Calculated properties

At the PET-OMat-S (machine-learned potential) level, InAl3As3Sb (space group P3m1) shows an elastic constant C44 of 25.89 GPa, a Poisson's ratio (Hill average) of 0.269, a Vickers hardness (empirical estimate) of 4.571 GPa, a longitudinal speed of sound in a polycrystal of 4.761 km/s, a transverse speed of sound in a polycrystal of 2.676 km/s and an elastic Debye temperature of 296.9 K.

According to PET-MAD-S 1.6 (machine-learned potential), AlCu4Sc5 (space group P4/mmm, tetragonal) has an elastic constant C44 of 50.13 GPa, a Poisson's ratio (Hill average) of 0.270, a longitudinal speed of sound in a polycrystal of 5.409 km/s, a transverse speed of sound in a polycrystal of 3.034 km/s and an elastic Debye temperature of 387.5 K.

According to DFT-PBEsol, ordered Sn0.2Ge0.8S0.4Se0.6 (space group R3m, rhombohedral) has an elastic constant C44 of 42.06 GPa, a Poisson's ratio (Hill average) of 0.232, a longitudinal speed of sound in a polycrystal of 4.116 km/s, a transverse speed of sound in a polycrystal of 2.433 km/s and an elastic Debye temperature of 287.5 K.

According to MACE-MPA-0 (machine-learned potential), ScRhAs (space group P-62m) has an elastic constant C44 of 69.62 GPa, a Poisson's ratio (Hill average) of 0.320, a longitudinal speed of sound in a polycrystal of 5.595 km/s, a transverse speed of sound in a polycrystal of 2.882 km/s and an elastic Debye temperature of 376.4 K.

At the DFT-r2SCAN level, KAgSe (space group P4/nmm) shows an elastic constant C44 of 10.85 GPa, a Poisson's ratio (Hill average) of 0.308, a longitudinal speed of sound in a polycrystal of 3.233 km/s, a transverse speed of sound in a polycrystal of 1.703 km/s and an elastic Debye temperature of 191.6 K.

According to PET-OMAD-S (machine-learned potential), CuSr2 (space group I4/mmm, tetragonal) has an elastic constant C44 of 10.54 GPa, a Poisson's ratio (Hill average) of 0.255, a longitudinal speed of sound in a polycrystal of 3.043 km/s, a transverse speed of sound in a polycrystal of 1.745 km/s and an elastic Debye temperature of 179.3 K.

At the PET-OMAD-S (machine-learned potential) level, PdSrP (space group I41md, tetragonal) shows an elastic constant C44 of 37.66 GPa, a Poisson's ratio (Hill average) of 0.299, a longitudinal speed of sound in a polycrystal of 4.748 km/s, a transverse speed of sound in a polycrystal of 2.541 km/s and an elastic Debye temperature of 305.6 K.

According to PET-OMat-S (machine-learned potential), Ga4MgSr (space group P-6m2, hexagonal) has an elastic constant C44 of 23.35 GPa, a Poisson's ratio (Hill average) of 0.329, a longitudinal speed of sound in a polycrystal of 3.307 km/s, a transverse speed of sound in a polycrystal of 1.671 km/s and an elastic Debye temperature of 199.6 K.

At the PET-OMat-S (machine-learned potential) level, ordered Mg2IrGe0.5Si0.5 (space group P-6m2, hexagonal) shows an elastic constant C44 of 65.36 GPa, a Poisson's ratio (Hill average) of 0.247, a longitudinal speed of sound in a polycrystal of 5.164 km/s, a transverse speed of sound in a polycrystal of 2.994 km/s and an elastic Debye temperature of 382.4 K.

According to vdW-DF3-opt1, H6SeSBr2 (space group R3m, rhombohedral) (remark: doubtful: it relaxed to a cell whose proportions differ from the given one's by over 8%) has an elastic constant C44 of 11.54 GPa, a highest zone-centre vibration of the computed cell of 2102 cm⁻¹ and a Poisson's ratio (Hill average) of 0.291.

According to PET-OMat-S (machine-learned potential), Ni2PdCo (space group I-4m2, tetragonal) has an elastic constant C44 of 106.8 GPa, a Poisson's ratio (Hill average) of 0.298, a longitudinal speed of sound in a polycrystal of 5.346 km/s, a transverse speed of sound in a polycrystal of 2.869 km/s and an elastic Debye temperature of 416.6 K.

At the PET-OMat-S (machine-learned potential) level, GaCuAu2Sc4 (space group R-3m, rhombohedral) shows an elastic constant C44 of 32.12 GPa, a Poisson's ratio (Hill average) of 0.329, a longitudinal speed of sound in a polycrystal of 4.262 km/s, a transverse speed of sound in a polycrystal of 2.153 km/s and an elastic Debye temperature of 269.1 K.

At the DFT-PBEsol level, SrSiV2O8 (space group P-3, trigonal) (remark: doubtful: the cell is unstable against strain in DFT) shows an elastic constant C44 of 37.36 GPa, a Poisson's ratio (Hill average) of 0.273, a longitudinal speed of sound in a polycrystal of 6.072 km/s, a transverse speed of sound in a polycrystal of 3.391 km/s and an elastic Debye temperature of 474.4 K.

According to PET-OMAD-S (machine-learned potential), ordered W0.75Mo0.25C (space group P-6m2, hexagonal) has an elastic constant C44 of 255.3 GPa, a Poisson's ratio (Hill average) of 0.221, a longitudinal speed of sound in a polycrystal of 6.971 km/s, a transverse speed of sound in a polycrystal of 4.172 km/s and an elastic Debye temperature of 632.1 K.

At the PET-OMat-S (machine-learned potential) level, Pd3Rh2 (space group R-3m, rhombohedral) shows an elastic constant C44 of 53.85 GPa, a Poisson's ratio (Hill average) of 0.334, a longitudinal speed of sound in a polycrystal of 4.829 km/s, a transverse speed of sound in a polycrystal of 2.409 km/s and an elastic Debye temperature of 328.0 K.

According to PET-MAD-S 1.6 (machine-learned potential), Al5Rh4Ru (space group P4/mmm, tetragonal) has an elastic constant C44 of 116.7 GPa, a Poisson's ratio (Hill average) of 0.236, a longitudinal speed of sound in a polycrystal of 6.423 km/s, a transverse speed of sound in a polycrystal of 3.775 km/s and an elastic Debye temperature of 526.3 K.